{"formula": "Be1 Se1 Te3 Zn3", "sg": "R3m", "xc": "PET-MAD-S 1.6+D3(BJ) (machine-learned potential)", "shear modulus (Hill average) [GPa]": 27.23, "Young's modulus (Hill average) [GPa]": 69.80, "elastic constant C11 [GPa]": 89.44, "elastic constant C12 [GPa]": 36.82, "elastic constant C13 [GPa]": 29.01, "elastic constant C33 [GPa]": 111.7}
{"formula": "Ge1 Pb3 S4", "sg": "R-3m", "xc": "PET-MAD-S 1.6 (machine-learned potential)", "shear modulus (Hill average) [GPa]": 29.81, "Young's modulus (Hill average) [GPa]": 76.42, "elastic constant C11 [GPa]": 94.32, "elastic constant C12 [GPa]": 32.20, "elastic constant C13 [GPa]": 46.37, "elastic constant C33 [GPa]": 86.75}
{"formula": "Sb2 Se3 Si2 Te3", "sg": "P1", "xc": "MACE-MPA-0+D3(BJ) (machine-learned potential)", "shear modulus (Hill average) [GPa]": 10.92, "Young's modulus (Hill average) [GPa]": 28.28, "highest zone-centre vibration of the computed cell [cm⁻¹]": 471.4, "energy of mixing from SiSbTe3 and SiSbSe3 in the R-3 structure [meV/atom]": 3.019, "Poisson's ratio (Hill average)": 0.294}
{"formula": "Cd1 Hg1 S1 Te3 Zn2", "sg": "Amm2", "xc": "PET-OMat-S (machine-learned potential)", "shear modulus (Hill average) [GPa]": 17.63, "Young's modulus (Hill average) [GPa]": 46.31, "highest zone-centre vibration of the computed cell [cm⁻¹]": 233.0, "energy of mixing from CdHg3STe3 and CdZn3STe3 in the Amm2 structure [meV/atom]": 11.59, "Poisson's ratio (Hill average)": 0.314, "longitudinal speed of sound in a polycrystal [km/s]": 3.325}
{"formula": "Ta4AlGe", "sg": "I422", "xc": "PET-MAD-S 1.6 (machine-learned potential)", "shear modulus (Hill average) [GPa]": 96.36, "Young's modulus (Hill average) [GPa]": 243.9, "elastic constant C11 [GPa]": 269.9, "elastic constant C12 [GPa]": 124.1, "elastic constant C13 [GPa]": 117.6, "elastic constant C33 [GPa]": 302.1}
{"formula": "Pd1 Pt3 S4", "sg": "Fmmm", "xc": "PBEsol", "shear modulus (Hill average) [GPa]": 30.30, "Young's modulus (Hill average) [GPa]": 84.77, "highest zone-centre vibration of the computed cell [cm⁻¹]": 462.9, "energy of mixing from PtS and PdS in the P42/mmc structure [meV/atom]": -0.602, "Poisson's ratio (Hill average)": 0.399, "longitudinal speed of sound in a polycrystal [km/s]": 4.403}
{"formula": "Ir1 Pt1 Ru1 V1", "sg": "Pmmm", "xc": "MACE-MPA-0 (machine-learned potential)", "shear modulus (Hill average) [GPa]": 180.1, "Young's modulus (Hill average) [GPa]": 451.6, "Poisson's ratio (Hill average)": 0.254, "longitudinal speed of sound in a polycrystal [km/s]": 5.896, "transverse speed of sound in a polycrystal [km/s]": 3.386, "elastic Debye temperature [K]": 461.8}
{"formula": "Na3F2Cl", "sg": "P-3m1", "xc": "WC", "shear modulus (Hill average) [GPa]": 20.38, "Young's modulus (Hill average) [GPa]": 50.78, "elastic constant C11 [GPa]": 59.15, "elastic constant C12 [GPa]": 22.85, "elastic constant C13 [GPa]": 19.76}
{"formula": "C4 Hf2 Sn1 Ti1", "sg": "P3m1", "xc": "PBEsol", "shear modulus (Hill average) [GPa]": 47.67, "Young's modulus (Hill average) [GPa]": 129.4, "elastic constant C11 [GPa]": 235.4, "elastic constant C12 [GPa]": 144.0, "elastic constant C13 [GPa]": 114.7}
{"formula": "Ba1 Cd2", "sg": "P6/mmm", "xc": "PET-OMat-S (machine-learned potential)", "remark": "doubtful: it relaxed to a cell whose proportions differ from the given one's by over 8%", "shear modulus (Hill average) [GPa]": 8.38, "Young's modulus (Hill average) [GPa]": 22.58, "elastic constant C11 [GPa]": 41.30, "elastic constant C12 [GPa]": 28.40, "elastic constant C13 [GPa]": 16.06, "elastic constant C33 [GPa]": 28.31}
{"formula": "Hg4 Mg3 S5 Se2", "sg": "R3m", "xc": "PET-OMAD-S (machine-learned potential)", "shear modulus (Hill average) [GPa]": 12.95, "Young's modulus (Hill average) [GPa]": 35.99, "elastic constant C11 [GPa]": 74.21, "elastic constant C12 [GPa]": 49.81, "elastic constant C13 [GPa]": 40.09, "elastic constant C33 [GPa]": 80.16}
{"formula": "MgHgZn3Te5", "sg": "R3m", "xc": "MACE-MPA-0 (machine-learned potential)", "shear modulus (Hill average) [GPa]": 17.06, "Young's modulus (Hill average) [GPa]": 44.88, "elastic constant C11 [GPa]": 64.47, "elastic constant C12 [GPa]": 32.02, "elastic constant C13 [GPa]": 23.90, "elastic constant C33 [GPa]": 76.86}
{"formula": "Al2 As1 Ga1 P2", "sg": "Imm2", "xc": "r2SCAN", "shear modulus (Hill average) [GPa]": 50.88, "Young's modulus (Hill average) [GPa]": 127.2, "Poisson's ratio (Hill average)": 0.250, "Vickers hardness (empirical estimate) [GPa]": 7.683, "longitudinal speed of sound in a polycrystal [km/s]": 6.702}
{"formula": "In2 O7 Si2", "sg": "C2/m", "xc": "r2SCAN", "shear modulus (Hill average) [GPa]": 69.45, "Young's modulus (Hill average) [GPa]": 183.6, "Poisson's ratio (Hill average)": 0.322, "longitudinal speed of sound in a polycrystal [km/s]": 7.273, "transverse speed of sound in a polycrystal [km/s]": 3.731, "elastic Debye temperature [K]": 542.9}
{"formula": "Cu1 Ga1 O2", "sg": "C2/m", "xc": "r2SCAN", "shear modulus (Hill average) [GPa]": 64.91, "Young's modulus (Hill average) [GPa]": 173.2, "highest zone-centre vibration of the computed cell [cm⁻¹]": 726.8, "Poisson's ratio (Hill average)": 0.334, "longitudinal speed of sound in a polycrystal [km/s]": 6.459, "transverse speed of sound in a polycrystal [km/s]": 3.222}
{"formula": "Ag3 Au1 In2", "sg": "Amm2", "xc": "MACE-MPA-0 (machine-learned potential)", "shear modulus (Hill average) [GPa]": 14.11, "Young's modulus (Hill average) [GPa]": 39.76, "Poisson's ratio (Hill average)": 0.409, "longitudinal speed of sound in a polycrystal [km/s]": 2.932, "transverse speed of sound in a polycrystal [km/s]": 1.153, "elastic Debye temperature [K]": 144.4}
{"formula": "In3 P1 Sb2", "sg": "Imm2", "xc": "PET-OMat-S (machine-learned potential)", "shear modulus (Hill average) [GPa]": 22.13, "Young's modulus (Hill average) [GPa]": 56.76, "Poisson's ratio (Hill average)": 0.282, "Vickers hardness (empirical estimate) [GPa]": 3.342, "longitudinal speed of sound in a polycrystal [km/s]": 3.741, "transverse speed of sound in a polycrystal [km/s]": 2.060}
{"formula": "Al1 O6 Pb2 Ta1", "sg": "Fm-3m", "xc": "vdW-DF2", "shear modulus (Hill average) [GPa]": 81.23, "Young's modulus (Hill average) [GPa]": 208.4, "elastic constant C11 [GPa]": 232.5, "elastic constant C12 [GPa]": 123.8, "elastic constant C44 [GPa]": 106.3, "highest zone-centre vibration of the computed cell [cm⁻¹]": 761.5}
{"formula": "Au2 Nb1 V3", "sg": "P-1", "xc": "SevenNet-l3i5 (machine-learned potential)", "shear modulus (Hill average) [GPa]": 37.93, "Young's modulus (Hill average) [GPa]": 105.9, "highest zone-centre vibration of the computed cell [cm⁻¹]": 280.2, "Poisson's ratio (Hill average)": 0.396, "longitudinal speed of sound in a polycrystal [km/s]": 4.420, "transverse speed of sound in a polycrystal [km/s]": 1.838}
{"formula": "Ni1 Sb1 Sn1", "sg": "F-43m", "xc": "MACE-MPA-0 (machine-learned potential)", "shear modulus (Hill average) [GPa]": 15.30, "Young's modulus (Hill average) [GPa]": 43.19, "elastic constant C11 [GPa]": 140.1, "elastic constant C12 [GPa]": 52.09, "elastic constant C44 [GPa]": 6.11, "Poisson's ratio (Hill average)": 0.412}
{"formula": "Ti2Si3C5", "sg": "Imm2", "xc": "r2SCAN", "shear modulus (Hill average) [GPa]": 104.2, "Young's modulus (Hill average) [GPa]": 265.9, "Poisson's ratio (Hill average)": 0.276, "longitudinal speed of sound in a polycrystal [km/s]": 9.816, "transverse speed of sound in a polycrystal [km/s]": 5.457}
{"formula": "In2 N5 P1 Si2 Sr2", "sg": "P1", "xc": "PBEsol", "shear modulus (Hill average) [GPa]": 49.57, "Young's modulus (Hill average) [GPa]": 129.5, "Poisson's ratio (Hill average)": 0.306, "longitudinal speed of sound in a polycrystal [km/s]": 5.996, "transverse speed of sound in a polycrystal [km/s]": 3.168}
{"formula": "B1 C3 Hf2 Zr4", "sg": "C2", "xc": "PET-OMAD-S (machine-learned potential)", "shear modulus (Hill average) [GPa]": 91.79, "Young's modulus (Hill average) [GPa]": 226.6, "highest zone-centre vibration of the computed cell [cm⁻¹]": 587.2, "energy of mixing from HfZr2C2 and HfZr2B2 in the Immm structure [meV/atom]": 7.121, "Poisson's ratio (Hill average)": 0.234, "longitudinal speed of sound in a polycrystal [km/s]": 5.670}
{"formula": "LaFe2In2B", "sg": "P4/mmm", "xc": "PET-OMat-S (machine-learned potential)", "shear modulus (Hill average) [GPa]": 66.01, "Young's modulus (Hill average) [GPa]": 158.8, "elastic constant C11 [GPa]": 191.6, "elastic constant C12 [GPa]": 30.39, "elastic constant C13 [GPa]": 52.94, "elastic constant C33 [GPa]": 148.2}